DFT results

Within r²SCAN, Y2Os2Al (P4/mbm) (no spin) is found to have an atomic volume of 20.5 Å³/atom. Within r²SCAN, ThPtTe (I4/mmm) is found to have an atomic volume of 26.4 Å³/atom. Within r²SCAN, NaNbTeS (P-3m1) is found to have an atomic volume of 21.4 Å³/atom. Within r²SCAN+rVV10, Zn2SeCl2 (P-4m2) is found to have an atomic volume of 23.1 Å³/atom.